Simulation summary

Formula & Case & Theory & Remark & log10 of the net turnover frequency in s⁻¹ at 150 °C, neglecting competing reactions & log10 of the net turnover frequency in s⁻¹ at 250 °C, neglecting competing reactions & log10 of the net turnover frequency in s⁻¹ at 350 °C, neglecting competing reactions \\
\hline
clean (0001) facet of Co & reaction Ru(tmm)(CO)3 → C7H5O3Ru* + H* (by C-H scission; Ru(tmm)(CO)3 = tricarbonyl(trimethylenemethane)ruthenium) at a full inhibitor layer of butanal (bound by butanal → C4H7O* + ½ H2; 6.1 per nm²), 10 Pa gas pressure, 1.47 nm² cell & transition-state theory on rev-vdW-DF2//r2SCAN+rVV10 & not checked against measurements; a structure isn't fully relaxed; from a constrained structure, not a true saddle; the final products' energy is unknown; the inhibitors move aside, over an unknown barrier; with estimated vibrations & -53.2 & -43.3 & -36.6 \\